| Crystal | Symmetry | Theory | Remark | Result |
|---|---|---|---|---|
| K4Au2O | I4/mmm | r2SCAN meta-GGA | - | ρ<sub>calc</sub> 4.21 g/cc; cohesive energy (E<sub>coh</sub>) 2.53 eV per atom |
| Mn<sub>2</sub>OBr<sub>2</sub> | #119 | a study of an altermagnet's splitting in HSE06 (with r²SCAN+U's k-mesh correction) | from a coarse k-mesh | average altermagnetic splitting ⟨ΔE⟩ from HSE06 0.075 eV |
| LuOs | #221 | r2SCAN meta-GGA | - | calculated VBM–CBM gap 0.00 eV |
| Na<sub>5</sub>TlGa<sub>4</sub> | #88 | r2SCAN meta-GGA | - | formation energy from the elements -0.11 eV per atom |